Computed values

Calculations on the reaction H(g) + SiH3* → SiH2* + H2(g) (abstraction by a radical) at a surface C atom on otherwise hydrogen-terminated 4H-SiC(000-1) surface (a neighbouring C bears H, 0.98 nm² cell) with r2SCAN+rVV10 yield a ZPE correction to E_ads (before reaction) of 0.03 eV and a ZPE contribution to ΔE_rxn (separated products relative to separated reactants) of 0.01 eV.